First-principles data

GGA-PBEsol gives ordered W0.6Mo0.4 (space group Fmmm, #69) (uniaxial strain ∥ [001]: +1.5%) a mean atomic volume of 15.7 A^3/atom. r²SCAN gives AlFe3Ge2 (space group P6/mmm, #191) (spin polarization neglected) a mean atomic volume of 13.8 A^3/atom. GGA-PBEsol gives Ir3Sc4 (space group R-3m, #166) (uniaxial strain ∥ [11-20]: -1%) a mean atomic volume of 18.1 A^3/atom. GGA-PBEsol gives AlGa6Hg (space group P4/mmm, #123) (at 10 gigapascals) a mean atomic volume of 16.2 A^3/atom. rev-vdW-DF2 predicts that Cr3MnSe8 (space group R-3m, #166) has a mean atomic volume of 20.5 A^3/atom. r2SCAN+rVV10 gives Se10Ta4W (space group R3m, #160) a mean atomic volume of 21.9 A^3/atom. GGA-PBEsol gives Al8AsN4P3 (space group Cm, #8) (uniaxial strain ∥ [010]: +0.75%) a mean atomic volume of 14.8 A^3/atom. GGA-PBEsol predicts that BCu2Se4Tl (space group Ama2, #40) has a mean atomic volume of 20.7 A^3/atom.